Simulation summary

## α-cristobalite SiO2(101) with 4.9 single silanols per nm², etch step (*O)3Si(OH) + HCOOH(g) → (*O)2Si(OCHO)(OH) + *OH (HCOOH breaking the Si-O back bond), 1.63 nm² cell
r²SCAN+rVV10 results
remark: this method missed its lab check on barriers
activation barrier (from the adsorbed state): 1.61 eV
transition-state energy (relative to the separated reactants): 0.76 eV
reverse barrier: 0.17 eV
overall barrier (largest rise from any state to a later one): 1.61 eV

## amorphous Al$_{2}$O$_{3}$ with 7.2 OH/nm², reaction [CH3O3S]* + Mo(CO)6 → [CH3O3S]Mo(CO)5* + CO at a full inhibitor layer of methanesulfonic acid (bound by MeSO3H + OH* → CH3SO3* + H2O; 3.6 per nm²), less one molecule per cell,, 1.11 nm² slab cell, gas phase at 10 Pa
transition-state theory on r²SCAN+rVV10 results
remark: not checked against measurements; one patch of a glass that a learned potential made; the slab has a lower form; with estimated vibrations
log10 of the net rate per site in s⁻¹, ignoring competing reactions (150 °C): -9.4
log10 of the net rate per site in s⁻¹, ignoring competing reactions (250 °C): -7.5
log10 of the net rate per site in s⁻¹, ignoring competing reactions (350 °C): -6.3

## In-Zn-O in the amorphous phase (In:Zn at. ratio 2:1), O vacancy (charge +1; the missing O was bonded to 3 In and 1 Zn; nearest metals In at 1.8 Å, In at 2.2 Å, Zn at 2.2 Å, In at 2.8 Å and In at 3.6 Å)
HSE results
remark: not checked against measurements; a learned potential made the glass; it may ionize in a larger cell
energy relative to the mean of the two neighbouring charge states (positive if this form is never stable): 1.45 eV

## polar orthorhombic (Pca21) ZrO2 with Al on 6.25% of the cation sites and compensating vacancies on 1.56% of the O sites, (111) film at -1% biaxial strain, one quasi-random Zr30Al2O63 cell, uniform polarization reversal with oxygen crossing the cation planes, through Pbcm
HSE06 on r²SCAN+rVV10 geometries results
remark: the polar phase is strongly distorted
theoretical band gap (at the transition state): 4.89 eV

## Si, Co interstitial (Co$_\text{i}$), charge +1, spin 1, about Td symmetry, nucleus: Si with 4 Si at 2.35 to 2.36 Å, 4.52 Å from the atom with the most spin, mean of 12 alike
HSE results
remark: the isotropic part lacks core polarization
isotropic ²⁹Si hyperfine coupling a: -3.63 MHz
axial ²⁹Si hyperfine coupling b (A∥ = a + 2b): -0.50 MHz

## excess In atom dissolved in porous OSG (SiCOH) at two methyl groups per three Si, total charge +1, E$_{F}$ halfway between the band edges, sample mean over cells with the metal at each cell's lowest-energy site
DD-PBE0 on r²SCAN geometries results
remark: not checked against measurements; the glass is a bond-switching model
solution energy (against a free In atom): -2.01 eV

## initially clean Cu(110) after adsorption of 2.8 Cl atoms per nm², 0.72 nm² slab cell
RPBE//r²SCAN+rVV10 results
remark: r2SCAN+rVV10 missed its lab check on level shifts
work function: 5.12 eV
change in work function from the unmodified surface: 0.83 eV

## SiCl2 adsorbed on Ru(0001)
optB88-vdW//rev-vdW-DF2 results
remark: the same calculation in rev-vdW-DF2 missed its lab check on binding energies
harmonic free energy of adsorption at 10 Pa (200 °C): -1.96 eV
harmonic free energy of adsorption at 10 Pa (300 °C): -1.71 eV
harmonic free energy of adsorption at 10 Pa (400 °C): -1.45 eV